{"compound": "Zr6Ti4MgAg", "space_group": "I4/mmm", "method": "HISS", "calculated band gap Eg [eV]": 0.00}
{"compound": "Li2SiS3", "space_group": "Cmc21", "system": "under an applied pressure of 2 GPa", "method": "DSH", "calculated band gap Eg [eV]": 5.06}
{"compound": "epsilon-Fe3N", "method": "HSE12s", "net spin moment [μ_B/atom]": 2.45, "observed": "saturation moment per atom = 1.49 μB (ε, 298 K)"}
{"compound": "LaTi2In3", "space_group": "P4/mmm", "method": "DFT-r2SCAN", "net spin moment [μ_B/atom]": 0.31}
{"compound": "Al5P3Sb2", "space_group": "I-4m2", "method": "mTASK", "remark": "doubtful", "harmonic mean of the directional hole effective masses [m_e]": 0.319}
{"compound": "ordered CsK0.5Rb0.5Se0.25S0.75", "space_group": "Fmm2", "method": "HISS", "polycrystalline transverse sound velocity [km s⁻¹]": 1.359, "Debye temperature from elastic constants [K]": 130.8}
{"compound": "V2TiSiC4", "space_group": "P3m1", "method": "DFT-PBEsol", "average volume per atom [Å³ per atom]": 11.3}
{"compound": "CH5NO2", "space_group": "Pc", "method": "HSE06+D3(BJ)", "average volume per atom [Å³ per atom]": 9.0}
{"compound": "Zr2AuCd", "space_group": "P4mm", "method": "AM05", "average volume per atom [Å³ per atom]": 20.1}
{"compound": "Sr2PtPd", "space_group": "Fm-3m", "method": "PET-OMAD-S (machine-learned potential)", "E_form [eV/atom]": -0.57}
{"compound": "ordered Cd0.5Hg0.5Te", "space_group": "Pmn21", "method": "HISS+SOC", "calculated minimum direct band gap [eV]": 0.647}
{"compound": "NbNiCu2", "space_group": "P4mm", "method": "DFT-PBEsol", "N(E) within ~0.2 eV of EF [states/eV per atom]": 0.547, "⟨vF⟩ [10⁵ m/s]": 4.499, "polycrystalline shear modulus in the Voigt-Reuss-Hill approximation [GPa]": 55.63, "aggregate Young's modulus Y (VRH) [GPa]": 151.8, "stiffness matrix element C11 [GPa]": 224.6, "stiffness matrix element C12 [GPa]": 162.3}